Calculated properties

| compound | space group | system | functional | remark | result |
|---|---|---|---|---|---|
| rhombohedral Hf2InC(11-20) slab | #160 | 6.6 Å film | DFT (PBEsol) | - | density of states N(E) averaged over approximately EF ± 0.2 eV 0.734 states/eV per atom |
| tetragonal CaMgP(100) slab | #139 | 10.2 Å film | DFT (r2SCAN) | - | average nearest-neighbor distance 2.797 Å; film thickness (nucleus to nucleus) 8.730 Å; min. internuclear distance 2.633 Å |
| tetragonal SrZnBiSb(100) slab | #139 | 11.2 Å film | PBEsol+U | doubtful: it includes the strain energy of another functional's geometry | surface energy γ 0.66 J/m2 |
| hexagonal MnGe(10-11) slab | #191 | 10.8 Å film | r2SCAN+rVV10 | doubtful: it includes the strain energy of another functional's geometry | surface energy γ 1.99 J/m2 |
| monoclinic Zn3Cd3S2SeTe3 | #8 | - | GW (G0W0 from r2SCAN) | - | calculated band gap 1.65 eV |
| monoclinic ZnAl3(010) slab | #12 | 7.0 Å film | DFT (PBEsol) | - | average nearest-neighbor distance 2.714 Å; film thickness (nucleus to nucleus) 5.523 Å; min. internuclear distance 2.642 Å |
| Ag3CdHg2P3S12 | C2 | - | HSE12 | - | calculated band gap 2.98 eV |
| rhombohedral Hf3Ru4Al | #166 | zirconium-on-hafnium substitution (14-fold site), 1 in 12 | DFT (r2SCAN) | - | a 4.494 Å; c-axis lattice parameter 21.97 Å; average distance from the impurity site to the 14 nearest atoms 2.940 Å; relative change in volume per atom 0.180 % |
| orthorhombic La2CoPtGe4(110) slab | #38 | 4.6 Å film | DFT (r2SCAN) | - | work function 3.63 eV |
| FeB-type TiSi(110) slab | - | 9.5 Å film | vdW-DF-cx | - | work function 3.93 eV |
| YCu2Si2 | - | (100) film, about 8 Å thick | OFR2 | - | density of states N(E) averaged over approximately EF ± 0.2 eV 0.421 states/eV per atom |
| SnGe6Si | Cm | - | DFT (PBEsol) | - | density of states N(E) averaged over approximately EF ± 0.4 eV 0.082 states/eV per atom |